formula  symmetry  system  method  calculated band gap [eV]  measured
Hg2C  Fm-3m, No. 225  -  DFT-HSE06  0.00  -
gamma-Ni  -  under biaxial strain of +0.5% in the (110) plane  LDA (VWN)  0.00  unstrained Ni (Fm-3m): band gap 0 eV (a metal, no gap)
NbS2  R-3m, No. 166  under biaxial strain of +1.2% in the (0001) plane  HSE12s  0.00  unstrained NbS2 (2H, P63/mmc): band gap 0 eV (a metal, no gap)
ordered Pb3Cd2Se2Te0.5S2.5  Pm, No. 6  uniaxial strain ∥ [100]: -4.5%, transverse dimensions constant  LC-ωPBE  4.41  -